## HfTi2N2 (Immm), (105) surface
DFT-r2SCAN results
surface energy γ: 2.20 J m-2